Simulation summary

a (001)-oriented InO3Rh perovskite surface (10.5 Å thick) was studied in HSE06, where its electron affinity equals 3.9 eV.
a (110)-oriented S6Sn5 surface (C2/m, #12) (11.8 Å thick) was studied in r2SCAN (remark: doubtful: the cells may differ in a second way, such as a distortion that only some of them made, so their differences needn't come from the stated change), where its electron affinity equals 4.3 eV.
Within HSE12s+SOC, a (010)-oriented Ba6PtS5 surface (C2/m, #12) (13.4 Å thick) is found to have an electron affinity of 1.9 eV.
a (010)-oriented F7SrTa surface (P2_1/m, #11) (14.4 Å thick) was studied in PBEsol, where its electron affinity equals 3.8 eV.
a (010)-oriented BrClHTl surface (Cm, #8) (10.0 Å thick) was studied in HISS, where its electron affinity equals 2.2 eV.
The neutral sulfur vacancy (V_S) (site 5 of 5) in a sheet of Mo2S5TeW (supercell size: 27 atoms) was studied in HSE06 (remark: doubtful), where its electron affinity equals 4.0 eV.
Within LDA, a (010)-oriented AlBN2 surface (Pc, #7) (5.6 Å thick) is found to have an electron affinity of 2.7 eV.
A two-dimensional crystal of Hf2S3Se (Pm, #6) (2 monolayers) was studied in rVV10, where its electron affinity equals 5.3 eV.